compound & space group & method & remark & lowest q = 0 optical phonon frequency ν$_{opt}$ (minus sign if imaginary) [cm⁻¹] \\
\hline
Ta5Au & Cmmm & EAM (force field) & doubtful: it relaxed to a cell whose proportions differ from the given one's by over 8% & 55.84 \\
orthorhombic CuGe$_2$As$_3$ & #44 & PET-OMAD-S (machine-learned potential) & - & 58.28 \\